Simulation summary

Crystal, Space group, Theory, Shear modulus [GPa], E [GPa]
Ag₂HgGeTeSe₃, P1, r2SCAN+rVV10, 13, 35